Computed values

crystal	system	functional	remark	Zn 2p initial-state CLS with respect to the average line position in the a-InGa3Zn2O8 interior [eV]
a-HfO2/a-InGa3Zn2O8 stack	model's only Zn atom bonded to three O in the amorphous InGa3Zn2O8 in a stack	PBEsol on HSE06 geometries	atoms' shifts narrowly missed their lab check; one small model of the interface	0.14